Simulation summary

Q: What does r2SCAN meta-GGA give for an In atom (with a share of the trapped electrons; neighbours O at 2.09, 2.10, 2.23 and 2.37 Å; nearest metal In at 2.81 Å; 1.96 Å from the defect) at an O vacancy (charge 0; the missing O was bonded to 2 In and 1 Zn; nearest metals In at 1.7 Å, In at 2.0 Å, Zn at 2.6 Å, Ga at 3.4 Å and Ga at 3.7 Å) in InGaZnO4 in the amorphous state (remark: a learned potential made the glass)?
A: The increase in s-electron count within the atomic sphere relative to the same atom without the defect is 0.07.

Q: What does r2SCAN meta-GGA give for an In atom (with a share of the trapped electrons; neighbours O at 2.10, 2.25 and 2.25 Å; nearest metal Zn at 2.67 Å; 2.65 Å from the defect) at interstitial H (charge -1; as a hydroxyl; nearest metals Zn at 2.5 Å, In at 2.5 Å, In at 2.5 Å, In at 2.7 Å and Zn at 2.9 Å) in amorphous In-Ga-Zn oxide (In:Ga:Zn = 4:2:3) (remark: a learned potential made the glass; it may ionize in a larger cell; metals trap two of the electrons, and in HSE06 such forms are almost never as stable as charge +1)?
A: The increase in s-electron count within the atomic sphere relative to the same atom without the defect is 0.20.

Q: What does r2SCAN meta-GGA give for an In atom (with a share of the trapped electrons; neighbours O at 2.19, 2.19, 2.25, 2.25 and 2.28 Å; nearest metal Zn at 3.01 Å; 3.05 Å from the defect) at interstitial H (charge -1; as a hydroxyl; nearest metals Ga at 2.3 Å, Zn at 2.4 Å, Zn at 2.7 Å, Zn at 2.8 Å and In at 3.0 Å) in amorphous In-Ga-Zn oxide (In:Ga:Zn = 1:3:6) (remark: a learned potential made the glass; metals trap two of the electrons, and in HSE06 such forms are almost never as stable as charge +1)?
A: The increase in s-electron count within the atomic sphere relative to the same atom without the defect is 0.08.